Calculated properties

[DFT-PBEsol] Co₂Ru₂YLaB₄ (space group C222), uniaxially strained by +1.5% along [100], zero transverse strain: softest optical mode frequency at q = 0 (negative if unstable) = 112.0 1/cm
[DFT (r2SCAN)] Zn₂SnK₂Te₄ (space group C2/m): softest optical mode frequency at q = 0 (negative if unstable) = 41.06 1/cm
[hybrid DFT (HSE06)] NiNbTa₂ (space group P4/mmm): softest optical mode frequency at q = 0 (negative if unstable) = 93.07 1/cm
[r2SCAN+D3(BJ)] SiTe2 (space group Ibam), +0.75% biaxial strain in the (001) plane: softest optical mode frequency at q = 0 (negative if unstable) = 42.13 1/cm